Calculated properties

formula  method  remark  0 K dissociation energy [eV]
gas-phase dissociation Mo(iPrCp)2H⁻ → Mo(iPrCp)H⁻ + iPrCp  ωB97M-V//ωB97X-D3(BJ)  not checked against measurements; a ground state's spin is unsure  4.87
gas-phase dissociation Zn(allyl)Me⁺ → Zn(allyl)⁺ + CH3  ωB97M-V//ωB97X-D3(BJ)  not checked against measurements  2.24
unimolecular decomposition of the free ScF cation to F + Sc⁺  ωB97M-V//ωB97X-D3(BJ)  not checked against measurements  6.12
reaction Ta(O)H2⁺(g) → TaH2⁺(g) + O(g)  ωB97M-V//ωB97X-D3(BJ)  not checked against measurements  7.57
CO⁺ formation by elimination of neutral RuI2 from gas-phase RuI2(CO)⁺  ωB97M-V//ωB97X-D3(BJ)  not checked against measurements; a ground state's spin is unsure  6.89
gas-phase elimination of an atomic hydrogen anion from GaH(AsH3)⁻ to leave Ga(AsH3)  ωB97M-V//ωB97X-D3(BJ)  not checked against measurements  2.24
gas-phase dissociation AlCl2(NHtBu)⁺ → AlCl2 + NHtBu⁺ (rearranged)  ωB97M-V//ωB97X-D3(BJ)  not checked against measurements  0.64
unimolecular decomposition SbOF2⁻ → F + SbOF⁻ in vacuum  ωB97M-V//ωB97X-D3(BJ)  not checked against measurements  5.21